Simulation summary

A gallium-on-arsenic antisite defect neighboring a gallium-on-arsenic antisite defect (Ga(As)–Ga(As)) in zinc-blende GaAs (F-43m) (charge +1, spin 1/2, about Cs symmetry, nucleus: As with 4 Ga at 2.45 to 2.47 Å, 3.39 Å from the atom with the most spin, mean of 2 alike) was studied in DD-PBE0 on HSE06 geometries (remark: the ground state is unsure; the isotropic part lacks core polarization), where its isotropic hyperfine coupling to arsenic-75 equals 44.8 MHz and its ⁷⁵As anisotropic hyperfine constant b (A∥ = a + 2b) equals 21.1 MHz.